Computed values

K2NaAlF6 (dipotassium sodium hexafluoroaluminate) in No. 225 by DFT-PBE → ΔHf -3.2 eV atom⁻¹
PbRh3Tl2 in No. 187 by DFT-r2SCAN → density 12.33 g/cm3, decomposition energy (negative if stable) -6 meV atom⁻¹, cohesive energy 3.95 eV atom⁻¹, total DOS at the Fermi energy 0.67 per eV per atom